DFT results

Calculations on Ba7Sr4Ca (space group P-3m1) with DFT-PBEsol yield a shear modulus (Hill average) of 6.28 GPa, a Young's modulus (Hill average) of 15.72 GPa, an elastic constant C11 of 23.73 GPa, an elastic constant C12 of 6.02 GPa, an elastic constant C13 of 2.36 GPa and an elastic constant C33 of 26.33 GPa. With DFT-r2SCAN, we obtain for the (100) surface of YIr2P2 (space group P4/nmm) (4.1 Å film) a density of states within about 0.2 eV of the Fermi level of 0.749 states/eV per atom. Calculations on an In-for-Cd substitution (InCd) in Zn3CdTe4 (space group No. 160) (sublattice concentration 1/4) with DFT-r2SCAN yield a lattice constant a of 4.394 Å, a lattice constant c of 43.79 Å, a mean distance from the doped site to its 4 nearest neighbours of 2.897 Å and a change in volume per atom of 1.114 %. Calculations on Sn2Pb3S4Se(100) surface (space group No. 107) (8.3 Å thick) with DFT-HSE06 yield a computed band gap of 1.3 eV. Calculations on Tl6SePo2 (space group C2/m) with DFT-HSE06 yield a computed band gap of 0.0 eV. Calculations on Ge3SeTe2(11-20) surface (space group No. 156) (6.1 Å thick) with DFT (LDA) yield an ionization potential of 5.3 eV. Calculations on ZnCuP2O7 (space group No. 5) with DFT-HSE06 yield a computed gap between filled and empty levels of 3.523 eV and a largest spin moment on one atom of 0.813 μB. With DFT-r2SCAN, we obtain for GaAl6P2As5 (space group R3m) a lattice constant a of 3.973 Å and a lattice constant c of 68.12 Å. Calculations on the (100) surface of Sr2Ga3 (space group Fdd2) (15.6 Å film) with DFT-r2SCAN yield a work function of 2.5 eV. With DFT-HSE06, we obtain for a neutral N vacancy (site 2 of 7) in InGa3Al3N7 (space group R3m) (42-atom cell) a computed widest gap near the Fermi level of 1.686 eV and a computed gap between filled and empty levels of 0.000 eV. Calculations on Pd3Ca2(100) surface (space group No. 127) (10.5 Å thick) with r2SCAN+rVV10+SOC (remark: doubtful: it includes the strain energy of another functional's geometry) yield a surface energy of 1.2 J/m². Calculations on a Ga-for-Te substitution (GaTe) (site 1 of 3) in monoclinic arsenic telluride (sublattice concentration 1/18) with r2SCAN+rVV10 (remark: doubtful) yield a substitution energy of 1.3 eV. With rVV10, we obtain for CoMn2O6 (space group No. 162) (remark: doubtful) a bulk modulus of 83 GPa. In experiments on undoped SiC (24R, R3m), the band gap is 2.73 eV (8 K, exciton energy gap). With AM05, we obtain for a Re-for-Si substitution (ReSi) (site 6 of 8) in 24R-silicon carbide (4.17% Re doping) a computed widest gap near the Fermi level of 0.724 eV and a computed gap between filled and empty levels of 0.000 eV. Calculations on an Au-for-Co substitution (AuCo) in Co4FeHf (space group No. 216) (sublattice concentration 1/16) with DFT-r2SCAN yield a substitution energy of 0.8 eV. Calculations on the (11-20) surface of HfZrPd4In2 (space group P-6m2) (4.5 Å film) with DFT-PBEsol yield a surface energy of 1.5 J/m². Calculations on Ni3Pt(100) surface (space group No. 139) (5.4 Å thick) with DFT-HSE06 (remark: doubtful: the cells may be in different spin or electronic states, so their differences needn't come from the stated change) yield a work function of 4.3 eV. Calculations on GaIn4As2Sb3(100) surface (space group No. 44) (8.9 Å thick) with DFT-PBEsol yield a computed smallest direct gap of 0.622 eV. Calculations on a Ni-for-Co substitution (NiCo) in Pb3CoZr5 (space group No. 193) (sublattice concentration 1/4) with PET-OMat-S (machine-learned potential) yield a substitution energy of -0.3 eV. Calculations on TaFeSr2O6(010) surface (space group No. 14) (8.4 Å thick) with DFT-r2SCAN (remark: not the ground state) yield an ionization potential of 5.3 eV. Calculations on an Ir-for-Pd substitution (IrPd) (10-fold site) in Pd2Co2Ti3As4 (space group No. 6) (sublattice concentration 1/6) with DFT-r2SCAN yield a lattice constant a of 6.258 Å, a lattice constant b of 3.774 Å, a lattice constant c of 7.165 Å, a mean distance from the doped site to its 10 nearest neighbours of 2.715 Å and a change in volume per atom of -0.373 %. With SG4, we obtain for ZrHf3Se6 (space group No. 148) (remark: doubtful: it includes the strain energy of another functional's geometry) an energy of mixing from Hf2Se3 and Zr2Se3 in the R-3 structure of 2.167 meV/atom. Calculations on a (101) thin film of CaCl2 (calcium chloride) (slab thickness of about 14 Å) with DFT-HSE06 yield an electron affinity of 1.8 eV. Calculations on AlCo2W(110) surface (space group No. 123) (5.7 Å thick) with DFT-HSE06 (remark: doubtful: it includes the strain energy of another functional's geometry) yield a surface energy of 3.3 J/m².